DFT results

According to r2SCAN, CdO in Fm-3m (-2.25% biaxial strain in the (110) plane) has a density ρ of 8.357 g/cc, a mean NN distance of 2.300 Å, a shortest O–neighbor distance in the first coordination shell of 2.300 Å, a d_max from O to its first coordination shell of 2.356 Å and an out-of-plane strain normal to (110) of 2.489 %. Experiment gives unstrained CdO (Fm-3m) a density of 8.15 g/cm³ (293 K, crystalline). According to r2SCAN, HfSiTi in P4/nmm has a density ρ of 8.233 g/cc, a mean NN distance of 2.692 Å, a unit-cell parameter a of 3.759 Å, a cell length c of 7.264 Å and a minimum pair distance r_min around Ti sites of 2.658 Å. According to r2SCAN, AsGa4N3 in Pmm2 has a density ρ of 6.015 g/cc, a mean NN distance of 2.026 Å, a unit-cell parameter a of 3.371 Å, a lattice constant b of 6.851 Å, a cell length c of 4.731 Å and a d_avg (Ga site to first-shell neighbours) of 1.999 Å. According to r2SCAN, C5CrSi2W2 in P3m1 has a density ρ of 7.738 g/cc, a mean NN distance of 1.931 Å, a unit-cell parameter a of 3.105 Å, a cell length c of 13.77 Å and an average distance from the Cr site to its 4 nearest neighbors of 1.925 Å. According to r2SCAN, RhCu2Zn3 in P4/mmm has a density ρ of 9.244 g/cc, a mean NN distance of 2.543 Å, a unit-cell parameter a of 2.936 Å, a cell length c of 8.881 Å and an average distance from the Cu site to its 14 nearest neighbors of 2.711 Å. At the HSE06 level, NaO2Y in R3m shows a density ρ of 4.190 g/cc, a mean NN distance of 2.330 Å, a unit-cell parameter a of 3.371 Å, a cell length c of 17.38 Å and an average distance from the Y site to its 6 nearest neighbors of 2.277 Å. According to r2SCAN, Al3Cu3NbTi in P4mm has a density ρ of 5.899 g/cc, a mean NN distance of 2.638 Å, a unit-cell parameter a of 3.889 Å, a cell length c of 7.675 Å and an average distance from the Ti site to its 12 nearest neighbors of 2.757 Å. At the r2SCAN level, NiPTa in P-6m2 shows a density ρ of 11.36 g/cc, a mean NN distance of 2.307 Å, a unit-cell parameter a of 3.641 Å, a cell length c of 3.446 Å and an average distance from the Ta site to its 12 nearest neighbors of 2.718 Å.